r²SCAN+rVV10 gives the band of the O-C stretch of CH3 bonded to O (mixed with the Si-O stretch of O bonded to Hf and Si; 2 modes per cell) at the reacting site after the step O-H* + O-Hf(OMe)3* → (O)2Hf(OMe)2* + MeOH (earlier: Hf(OMe)4 monomer binds at O-H and loses OMe as MeOH) on a-SiO2 surface at a coverage of 4.1 OH/nm² (in-plane cell area of 1.5 nm²) (remark: such values missed their lab check in r2SCAN+rVV10; one small patch, and a learned potential made the glass; the product may have lower forms) a lowest harmonic frequency in the band of 1095 1/cm, a harmonic wavenumber of the highest mode in the band of 1129 1/cm, a harmonic vibrational frequency for an electric field normal to the surface of 1118 1/cm and an IR frequency in the harmonic approximation, with the E-field along the surface of 1099 1/cm.